{"compound": "I-42d CuAlSe2(101) on P41212 SiO2(100)", "method": "r2SCAN+rVV10", "shortest distance across [Å]": 1.67}
{"compound": "body-centered cubic Mo(100) on a rhombohedral CuFeO2(01-12) substrate", "method": "r2SCAN+rVV10", "shortest distance across [Å]": 1.97, "interface dipole [eV]": -0.654}
{"compound": "face-centered cubic Pt(100) on a tetragonal CaHI(001) substrate", "method": "r2SCAN+rVV10", "shortest distance across [Å]": 2.76, "interface dipole [eV]": 1.60}
{"compound": "P-6m2 MoC(10-11) on R3m MoS2(0001)", "method": "r2SCAN+rVV10", "shortest distance across [Å]": 2.45, "interface dipole [eV]": -0.750}
{"compound": "orthorhombic V2C(111) on a cubic SrTe(100) substrate", "method": "r2SCAN+rVV10", "shortest distance across [Å]": 2.71, "interface dipole [eV]": 0.764}
{"compound": "α-Ta(110) on a rhombohedral BaTiO3(11-20) substrate", "method": "r2SCAN+rVV10", "shortest distance across [Å]": 2.08, "interface dipole [eV]": 1.39}
{"compound": "P-6m2 NbN(10-10) on R-3m LaCuO2(01-12), fit 2", "method": "r2SCAN+rVV10", "shortest distance across [Å]": 1.87, "interface dipole [eV]": 1.03}
{"compound": "tetragonal Ta2B(001) on a tetragonal Ba3TiS5(001) substrate", "method": "r2SCAN+rVV10", "shortest distance across [Å]": 2.62, "interface dipole [eV]": 1.46}
{"compound": "Fm-3m ZrN(100) on Pnma BaCO3(001)", "method": "r2SCAN+rVV10", "shortest distance across [Å]": 2.37, "interface dipole [eV]": 2.45}
{"compound": "cubic CoSi(100) on a matlockite-type CaHBr(001) substrate", "method": "r2SCAN+rVV10", "shortest distance across [Å]": 2.79, "interface dipole [eV]": 0.578}
{"compound": "Pm-3m CuAu3(111) on P-3m1 CaMg2N2(0001)", "method": "r2SCAN+rVV10", "shortest distance across [Å]": 2.74, "interface dipole [eV]": 2.12}
{"compound": "CaF2-type NiSi2(110) on an orthorhombic AlGaN2(100) [wurtzite (11-20)] substrate", "method": "r2SCAN+rVV10", "shortest distance across [Å]": 1.81, "interface dipole [eV]": 0.703}
{"compound": "I41md NbAs(001) on P43212 SiO2(001)", "method": "r2SCAN+rVV10", "shortest distance across [Å]": 2.04}
{"compound": "α-Al(111) on an orthorhombic PdP2O6(010) substrate, coincidence cell 2", "method": "r2SCAN+rVV10", "shortest distance across [Å]": 1.84}
{"compound": "hexagonal SrAg5(10-10) on an orthorhombic InBr(010) substrate", "method": "r2SCAN+rVV10", "shortest distance across [Å]": 2.73, "interface dipole [eV]": -0.108}
{"compound": "Pm-3m MgAu(100) on Pnna GeAsSe(001)", "method": "r2SCAN+rVV10", "shortest distance across [Å]": 2.56, "interface dipole [eV]": -1.13}
{"compound": "P4/mmm FePt(001) on P-4m2 InGaP2(112) [zincblende (110)]", "method": "r2SCAN+rVV10", "shortest distance across [Å]": 2.28, "interface dipole [eV]": -0.0903}
{"compound": "Pm-3m AuZn(110) on I4/mmm Ba2ZnN2(001)", "method": "r2SCAN+rVV10", "shortest distance across [Å]": 3.36, "interface dipole [eV]": 3.13}
{"compound": "orthorhombic LiC(101) on a cubic Si(111) substrate, coincidence cell 2", "method": "r2SCAN+rVV10", "shortest distance across [Å]": 1.84}
{"compound": "B2 NdHg(110) on a tetragonal LaOF(001) substrate", "method": "r2SCAN+rVV10", "shortest distance across [Å]": 2.30, "interface dipole [eV]": 0.126}
{"compound": "Pm-3m ScPt3(100) on Fd-3m CoAl2O4(100)", "method": "r2SCAN+rVV10", "shortest distance across [Å]": 1.93, "interface dipole [eV]": -1.23}
{"compound": "face-centered cubic Pt(111) on a monoclinic HgCdO2(100) substrate, coincidence cell 2", "method": "r2SCAN+rVV10", "shortest distance across [Å]": 2.06, "interface dipole [eV]": 0.909}
{"compound": "hexagonal ScB2(0001) on a hexagonal CdSe(10-10) substrate", "method": "r2SCAN+rVV10", "shortest distance across [Å]": 2.70, "interface dipole [eV]": -0.329}
{"compound": "I23 Bi12SiO20(110) on Fd-3m Si(111)", "method": "r2SCAN+rVV10", "shortest distance across [Å]": 1.62}